{"compound": "thermal ALD cycle for NiSi2 on the Si-terminated (111) face of NiSi2 (first half-cycle Ni(acac)2, second half-cycle SiH3N(CH3)2)", "system": "doses: 10 Pa for 2 s then 100 Pa for 10 s, with 5 s purges, acac: acetylacetonate", "method": "a mean-field microkinetic model on optB88-vdW//rev-vdW-DF2 (worse than guessing on published processes)", "remark": "this model missed its lab check; the model has no sink for the precursor's carbon, so any that stays limits growth; saturation is unsure, as dense layers rebuild the surface; no growth of NiSi2, with solid SiO2 favoured; that may be false, as this functional puts deposition too far uphill", "net number of Ni atoms deposited per unit area per cycle at 200 °C [atoms/nm²]": 0.00, "net number of Si atoms deposited per unit area per cycle at 200 °C [atoms/nm²]": 0.00, "net number of Ni atoms deposited per unit area per cycle at 300 °C [atoms/nm²]": 0.00, "net number of Si atoms deposited per unit area per cycle at 300 °C [atoms/nm²]": 0.00, "net number of Ni atoms deposited per unit area per cycle at 400 °C [atoms/nm²]": 0.00, "net number of Si atoms deposited per unit area per cycle at 400 °C [atoms/nm²]": 0.00}
{"compound": "perovskite SrTiO3 with 2 substitutional Er_Ti and 1 V_O in 4 formula units", "system": "most stable configuration found, stress-free, Pm symmetry", "method": "r²SCAN+rVV10", "remark": "not checked against measurements", "effective coordination number (ECoN) of Ti": 5, "maximum displacement of titanium atoms from their ideal sites [Å]": 0.27, "average bond length at the Er sites [Å]": 2.213, "minimum bond length around Er [Å]": 2.147, "effective coordination number (ECoN) of Er": 5.9, "maximum displacement of erbium atoms from their ideal sites [Å]": 0.06}
{"compound": "β-gallium sesquioxide", "system": "lithium replacing gallium (LiGa), at the Ga site with 6 O neighbors (average distance 2.00 Å), spin moment 1 μB in the -1 charge state and 0 μB in the -2 charge state, with the -1 charge state in a metastable structure", "method": "HSE06 + one-dimensional multiphonon theory", "remark": "such values missed their lab check badly, and real capture can be far faster", "direct NMP electron capture cross section, 300 K, charge state -1 [cm²]": 8.7e-23, "direct NMP electron capture cross section, 150 K, charge state -1 [cm²]": 3.3e-24, "direct NMP electron capture cross section, 450 K, charge state -1 [cm²]": 1e-21, "electron trapping coefficient at 300 K via direct multiphonon emission, trap charge state -1 prior to capture [cm³/s]": 2e-15, "activation energy of the electron capture cross-section near 300 K, charge state -1 [eV]": 0.15}
{"compound": "a free-standing (100) film of 7 cation layers cut from tetragonal (P42/nmc) HfO2", "system": "indexed on a 3.6 × 3.6 × 5.2 Å cell, bare", "method": "r²SCAN+rVV10", "remark": "not checked against measurements", "mean bond length in cation plane 1 from each surface, averaged over both sides [Å]": 2.105, "mean bond length in cation plane 2 from each surface, averaged over both sides [Å]": 2.140, "mean bond length in cation plane 3 from each surface, averaged over both sides [Å]": 2.101, "mean bond length in cation plane 4 from each surface, averaged over both sides [Å]": 2.165}
{"compound": "Si (elemental silicon)", "system": "bismuth–vacancy pair (VSi–BiSi), total magnetization (μB): 1 for q = 0, 2 for q = -1", "method": "DFT (r2SCAN)", "remark": "the spin is unsure; may be a broken-symmetry spin state", "mass-weighted structural difference ΔQ = (Σ m_i ΔR_i²)^½ between charge states 0 and -1 [amu^½ Å]": 1.82, "largest shift in atomic position between the relaxed 0 and -1 charge states [Å]": 0.13}
{"compound": "vacancy-compensated Co-doped Pca2₁ HfO2, Co on 3.12% of cation sites and vacancies on 1.56% of O sites", "system": "fully relaxed, one Hf31CoO63 SQS, uniform switching through the tetragonal P4_2/nmc structure", "method": "r²SCAN+rVV10", "volume per cation site (TS) [Å3]": 33.10, "theoretical energy band gap (at the transition state) [eV]": 2.33}
{"compound": "uncovered In0.5Ga0.5As (110) crystal face", "system": "etch step HF(g) → F (on 1 In) + H (on 1 As) (HF splitting its H-F bond, starting over In and As), cell area 1.46 nm²", "method": "rev-vdW-DF2//r²SCAN+rVV10", "remark": "not checked against measurements; the alloy is an ordered stand-in", "reaction barrier measured from the adsorbed initial state [eV]": 0.31, "TS energy relative to isolated reactants [eV]": -0.21, "energy barrier for the reverse reaction [eV]": 0.22}
{"compound": "bare AlN(10-10)", "system": "surface Al atom (bonded to 3 N, and to O of the adsorbate; 0.1 Å below the adsorbate-free surface's top heavy atom) beside intact adsorbed acetylacetone (enol), coverage 1.08 per nm²", "method": "r²SCAN ΔSCF on r²SCAN+rVV10 geometries", "remark": "its lab check passed, but had no case like this; at best metastable, as a reacted form is lower", "Al 2p3/2 binding energy shift relative to the substrate peak [eV]": 0.54, "initial-state contribution to the Al 2p3/2 core-level shift relative to the substrate peak [eV]": 0.28, "final-state contribution to the Al 2p3/2 core-level shift relative to the substrate peak [eV]": 0.26}
{"compound": "CF3 on Ir(111)", "method": "RPBE//rev-vdW-DF2", "remark": "the same calculation in rev-vdW-DF2 missed its lab check", "reaction energy to form it from the gases HF, CH4 and H2 [eV]": 2.89}
{"compound": "a free-standing (001) film of 6 cation layers cut from polar orthorhombic (Pca21) Hf0.5Zr0.5O2", "system": "polar axis c, Hf and Zr in alternate planes, 1×2 cell, with 2 × (OH⁻ added on the positive face and H⁺ added on the negative face), doped with 1 La for Hf and 1 interstitial H per 53 Å² cell, dopants in the outermost cation layer at the polarization's positive face", "method": "r²SCAN+rVV10", "remark": "not checked against measurements; sensitive to the arrangement of H", "change in E_vac(positive polar face) − E_vac(negative polar face) due to doping [eV]": -0.54}
{"compound": "restructured surface of fluorine-containing amorphous SiO2 following uptake of 5.5 HF per nm²", "system": "reaction HF(g) → HF(surface, split or whole), 1.45 nm² supercell", "method": "r²SCAN+rVV10", "remark": "not checked against measurements; a rebuilt layer, which a real surface needn't reach; one patch of a glass that a learned potential made", "average reaction energy from zero to this coverage [eV]": -0.77, "avg. reaction energy, initial coverage 4.1 nm⁻², final coverage as stated [eV]": -0.84}
{"compound": "CH3CH2O(a) → CH3CHO(a) + H(a) on the W(110) facet", "method": "r²SCAN+rVV10//rev-vdW-DF2", "remark": "the same calculation in rev-vdW-DF2 missed its lab check", "activation energy (E_a) relative to the adsorbed reactant state [eV]": 0.80}